Computed values

Within N12-SX, In2AsPS6 (Pmmn) (remark: doubtful: it includes the strain energy of another functional's geometry) is found to have an energy relative to the ordered Imm2 structure of -0.888 meV per atom.
Within MACE-MPA-0 (machine-learned potential), the Ag-Au compound Ag5Au2 (I4/mmm, tetragonal) is found to have a Hill-averaged shear modulus G_H of 25.53 GPa, a Young's modulus (Voigt–Reuss–Hill average) of 70.18 GPa, a C11 of 137.2 GPa, a C12 of 59.39 GPa, a C13 of 83.50 GPa and a C33 of 110.0 GPa.